## W₂SeS₃ [#6], at a temperature of 300 K
r2SCAN+rVV10 results
lattice thermal conductivity: 61 W/m·K
κ_lat without phonon-isotope scattering: 66 W/m·K
lattice thermal conductivity at a grain size of 100 nm: 20 W/m·K
phonon thermal diffusivity Dph: 32 mm²/s
constant-volume heat capacity: 1.91 MJ/(m³ K)
heat-capacity-weighted mean anharmonic linewidth relative to frequency (%): 0.17